DFT results

crystal	symmetry	case	functional	remark	specific surface energy [J m-2]
CuS (copper(II) sulphide)	Cmcm, orthorhombic	(001) facet, 5.3 Å film	DFT (PBE)	doubtful: it includes the strain energy of another functional's geometry	0.4
Li2MnCoAs2	P-4m2	(001) surface, 12.4 Å film	PET-OMat-S (machine-learned potential)	-	0.3
Hf2PbSrO6(100) surface	I-42m, tetragonal	5.7 Å film	MACE-MPA-0 (machine-learned potential)	-	0.9
Mg4Zn3O7	C2/m	(100) surface, 9.5 Å film	MACE-MPA-0 (machine-learned potential)	-	1.1
TiGeSb	P4/nmm	(100) surface, 7.4 Å film	SevenNet-0 (machine-learned potential)	-	1.0
Zn3S2Se	Imm2	(100) surface, 3.8 Å film	SevenNet-0 (machine-learned potential)	-	0.3
PtIrSi2	Pmn21	(100) surface, 5.3 Å film	DFT (PBEsol)	-	2.1
MnBa2O3(001) surface	C2/c, monoclinic	6.3 Å film	rigid-ion Morse (force field)	not the ground state	0.9